La5YC3Se3 in Cm was studied in HSEsol (remark: doubtful: it includes the strain energy of another functional's geometry), where its energy of mixing from Y2CSe and La2CSe in the R-3m structure equals 14.48 meV/atom.
La4Y2C3Se3 in C2/m was studied in GGA-PBEsol (remark: doubtful: the cell and its end members may not have kept one structure), where its energy of mixing from Y2CSe and La2CSe in the R-3m structure equals 25.56 meV/atom.